First-principles data

At the HSE06 hybrid DFT level, oxygen vacancy with incorporated nitrogen near the interface of amorphous SiO2 on amorphous InGaZnO4, model 2 (0.5 Å into the a-InGaZnO4 from interface 2) (remark: one site in one model; the glass itself may hold the carrier; includes a wider rearrangement of the stack; an unsure charge correction; this method missed its lab check) shows an E(+5/+4) − E_V, with E_V of amorphous InGaZnO4 of 0.47 eV.

At the HSE06 hybrid DFT level, Mg replacing Ga, plus added H, near the interface of an amorphous Al2O3 layer on amorphous InGaZnO4 (2.3 Å into the a-InGaZnO4 from interface 1) (remark: one site in one model; a metastable level; includes a wider rearrangement of the stack; involves a charge at which the stack's own anions bond to each other; this method missed its lab check) shows an E(+2/+1) − E_V, with E_V of amorphous InGaZnO4 of 1.92 eV.

According to r2SCAN meta-GGA, an O vacancy with added S near the interface of amorphous HfO2 on amorphous InGaZnO4 (5.7 Å into the amorphous HfO2 from interface 1) (remark: one site in one model; a metastable level in HSE06; the passivant doesn't stay bonded at the defect; the defect moves or rebonds away from this site; includes a wider rearrangement of the stack; its depth differs with its charge; the same calculation in HSE06 missed its lab check) has an E(+3/+2) − E_V, with E_V of amorphous InGaZnO4 of 0.75 eV.